DFT results

At the r2SCAN on r2SCAN+rVV10 geometries level, a surface Rh atom (bonded to 9 Rh, and to Ru of the adsorbate; level with the adsorbate-free surface's top heavy atom; one of 3 alike) beside the adsorbed product of the step RuCp2 → Ru(C5H5)* + C5H5* on uncovered (111) face of rhodium (coverage = 1.01/nm2) (remark: the product may have lower forms) shows a Bader charge on Rh in the ground state of -0.10 e and a QTAIM charge of Rh in the presence of the core hole, including the hole's charge of -0.21 e.